[G0W0 from r2SCAN] tetragonal SrAl4 in No. 139: G0W0 electron lifetime at 2 eV = 10.4 fs, inelastic mean free path of electrons at 2 eV from one-shot GW = 8.0 nm, inelastic mean free path of electrons at 5 eV from one-shot GW = 1.6 nm, τh at 2 eV (G₀W₀) = 11.4 fs, hot-hole inelastic mean free path λh at 2 eV from one-shot GW = 7.4 nm
[DFT (r2SCAN)] rhombohedral BaSrBiSbO6 in No. 146: net magnetic moment μ = 0.0 μB/atom
[DFT (r2SCAN)] monoclinic Cu2MnTe3(10-1) surface in No. 11: surface energy γ = 0.1 J/m2
[Boltzmann equation in r2SCAN+U] schafarzikite-type MnSb2O4 (remark: without scattering by spins): r2SCAN+U Boltzmann-transport phonon thermal conductivity anisotropy factor (highest/lowest direction) at T = 300 K = 1.33, minimum over directions of the lattice thermal conductivity κl at 300 K from Boltzmann transport using r2SCAN with a Hubbard U correction = 2.43 W/(m·K), average κ_lat (r2SCAN+U, 300 K) = 2.70 W/(m·K)
[DFT (r2SCAN)] half-Heusler HfNiSn in F-43m: density ρ = 10.54 g cm⁻³, energy above the convex hull of competing phases = -199 meV/atom, cohesive energy of the solid = 5.44 eV per atom [experiment: density = 10.5 g/cm³ (AgAsMg type, powder, X-ray density)]
[r2SCAN+U] Ca2CoSi2O7 in P-421m: B0 = 97 GPa
[r2SCAN+rVV10] cubic CaTe(210) surface in No. 216 (remark: perhaps lowered by a distortion): surface energy γ = 0.5 J/m2
[optB86b-vdW] tetragonal Hf3Te2 in No. 139: volume = 24 Å3/atom
[DFT (r2SCAN)] tetragonal Rb2KScF6: formation energy from the elements = -3.6 eV per atom
[DFT (r2SCAN)] rock-salt ZnS in Fm-3m: theoretical band gap Eg = 0.1 eV [experiment: ZnS (β, zincblende, F-43m): band gap = 3.84 eV]
[Boltzmann equation in the hybrid HSE06] calcite-type GaBO3 in R-3c: ratio of coherences' conductivity κC to total lattice thermal conductivity at 300 K (Boltzmann equation, HSE06) = 3.00 %, κL,max/κL,min at 300 K (HSE06, BTE) = 1.02, κL along the lowest-κ direction at 300 K (HSE06, BTE) = 15.54 W/(m·K), average phonon linewidth-to-frequency ratio at 300 K from the Boltzmann transport equation with HSE06 = 1.20 %, orientation-averaged phonon thermal conductivity at 300 K calculated with the HSE06 hybrid functional = 15.65 W/(m·K)
[AMSET (on r2SCAN's bands)] cubic MgO in No. 225: electron mobility (μe) in the PD = 234.4 cm²/(V s), hole drift mobility in the photodiode = 15.4 cm²/(V s)